We ran r2SCAN meta-GGA on Co substituting for Ni in γ′-Fe₃NiN (1 in 8) and found that its density of states within about 0.4 eV of the Fermi level is 0.703 states/eV per atom, its spin polarisation near the Fermi level is -75.44 %, its net spin moment of the cell is 71.69 μB and its largest spin moment on one atom is 2.675 μB. When Ta substituting for Nb (site 1 of 2) in trigonal Hf₂ZrNb₂S₁₀ in No. 156 (1 in 6) is calculated with r2SCAN+D3(BJ), the density of states within about 0.4 eV of the Fermi level is 0.305 states/eV per atom. When a neutral Au vacancy in rhombohedral PdAu₂Zn₂ in No. 166 (35-atom cell) is calculated with r2SCAN+SOC, the density of states within about 0.4 eV of the Fermi level is 0.244 states/eV per atom. When In substituting for Sn in tetragonal MgAg₂Sn in No. 123 (1 in 8) is calculated with DFT (PBEsol), the density of states within about 0.4 eV of the Fermi level is 0.290 states/eV per atom.